First-principles data

Crystal; Space group; System; Method; Remark; Vacancy–solute binding energy, positive for attraction [eV]
ZrN; Fm-3m; Co migration by the vacancy mechanism, on N's site, paired with a vacancy of N; optB86b-vdW on r2SCAN geometries; not checked against measurements; 0.02
MoSi2; I4/mmm; Ni migration by the vacancy mechanism, on Mo's site, paired with a vacancy of Mo; optB86b-vdW on r2SCAN geometries; "not checked against measurements; may not be converged with the cell's size"; 0.23